{"compound": "YPt2CdP", "space_group": "P4/nmm", "method": "DFT-PBEsol", "density [g/cm³]": 10.88, "mean distance to the nearest neighbour [Å]": 2.632, "lattice constant a [Å]": 4.372, "lattice constant c [Å]": 9.942, "mean distance from the Cd site to its 5 nearest neighbours [Å]": 2.640}